Simulation summary

Formula, Symmetry, Theory, Remark, Energy of formation [eV per atom]
TaNb2N3, Cm, PBE, doubtful: it includes the strain energy of another functional's geometry, -1.25
PbMg2S3O12, P6_3/m, SevenNet-l3i5 (machine-learned potential), -, -1.79